Calculated properties

V3Ga2C in P4132, Al substituting for Ga, 1 in 8 | HSE06 hybrid DFT | calculated gap between filled and empty levels 0.000 eV
YSc2InN4 in Pmmm, neutral Sc vacancy, 32-atom cell, from the pure elements | PET-OMat-S+D3(BJ) (machine-learned potential) | defect formation energy 8.7 eV